Computed values

formula & symmetry & system & method & remark & result \\
\hline
substitutional H on an O site (H_O) in low-density amorphous InGaZnO4 (5.24 g/cm³) & - & charge +1, with H bonded to Ga at 1.60 Å, and 2.80 Å from the nearest O & DFT (r2SCAN) & a learned potential made the glass; this method's wavenumbers just missed their lab check & maximum harmonic vibrational wavenumber of H 1736 cm⁻¹; Bader charge on H -0.45 e \\
amorphous mixed oxide of indium, gallium and zinc in the atomic proportions 5:1:6 & - & O atom (bonded to 1 In and 2 Zn; 1.72 Å from the defect) at interstitial H (charge +1; as a hydroxyl; nearest metals In at 2.5 Å, In at 2.7 Å, In at 2.7 Å, Zn at 2.8 Å and Zn at 3.0 Å) & LAK on r2SCAN geometries & such values missed their lab check; a learned potential made the glass & ¹⁷O quadrupole coupling C_Q (eQV_zz/h) 4.10 MHz \\
C2H4_ad → 2 CH2_ad on Mo(111) & - & - & RPBE//rev-vdW-DF2 & - & activation barrier relative to the adsorbed reactant 1.07 eV; ETS relative to the gas-phase reactant 0.27 eV \\
H–O bond scission in adsorbed OH to give adatoms on iodine-precovered Ru(0001) (5.9 I atoms/nm²) & - & 1.02 nm² cell & RPBE//rev-vdW-DF2 & - & activation barrier relative to the adsorbed reactant 1.37 eV; reverse barrier height, Eb,rev, from products at infinite separation on the surface 1.41 eV; transition-state energy relative to that on the clean surface, both referenced to the gas phase 0.76 eV \\
one excess Au atom in hydrogenated a-Si with 10% H & - & charge 0, mean over cells & DFT (r2SCAN) & a learned potential made the glass; a saddle is unconfirmed; charge or spin leaves the guest in some cells & transition-state total magnetic moment for migration 1 μB; nearest-neighbor distance of Au at the transition state of migration 2.45 Å; E_strain(TS) of the amorphous host, migration 0.33 eV \\
the reaction Si2H6* + Br* → SiH3SiH2* + HBr* on Si-terminated TaSi2(10-12) & - & - & RPBE//rev-vdW-DF2 & an adsorbate has partly split & reaction barrier referenced to the separately adsorbed reactants 1.31 eV \\
(01-12) facet of InF3 & - & ligand transfer F* + Sn(acac)2 → acac* + SnF(acac), which hands acac to a top In atom (originally bonded to 6 F), 1.17 nm² cell & ωB97M-V//r2SCAN+rVV10 & not checked against measurements & reaction energy at infinite separation of both reactants and products -0.63 eV \\
a-HfO2 (6.7 OH/nm²) & - & reaction OH* + HexSH → C6H13S* + H2O (HexSH = hexanethiol), 1.19 nm² cell & rev-vdW-DF2//r2SCAN+rVV10 & r2SCAN+rVV10 missed its lab check on barriers; a higher saddle may lie on the way; an approximate top, which may be no true saddle; one patch of a glass that a learned potential made & reaction barrier from the adsorbed state 0.40 eV; transition-state energy relative to the separated reactants -0.68 eV \\
amorphous In-Ga-Zn oxide (In:Ga:Zn = 3:1:2) & - & In atom (bonded to 5 O at 2.02 to 2.27 Å), defect-free, quenched sample 6 & DFT (r2SCAN) & such values missed their lab check, which had only other elements; a learned potential made the glass & ¹¹⁵In NQCC (C_Q) -329 MHz; asymmetry parameter η of the electric field gradient tensor 0.41 \\
zinc-blende SiGe & F-43m & point defect Hg_Si, an ordered alloy, charge -2, atom: Si with 4 Ge at 2.37 to 2.41 Å, 3.9 Å from the defect & r2SCAN ΔSCF & such values missed their lab check; one k-point can split like atoms by about 0.3 eV; the frozen core may make Si's shifts 10 to 20% too large & Si 2p XPS chemical shift relative to the defect-free host -0.58 eV; initial-state Si 2p binding-energy shift with respect to the pristine crystal -0.57 eV; final-state term of the Si 2p CLS (referenced to the defect-free bulk) -0.01 eV \\
gaseous HfOBr⁺ & - & cation of: bromooxohafnium & ωB97M-V//ωB97X-D3(BJ) & - & multiplicity of the most stable spin state 1 \\
indium mononitride & P63mc & T2 (I3) stacking fault on (0001), repeated every 52 Å & TASK on r2SCAN geometries & not checked against measurements & computed bandgap narrowing 0.080 eV; valence band maximum relative to that of the perfect crystal 0.046 eV; conduction band offset relative to the perfect crystal (positive upward) -0.034 eV \\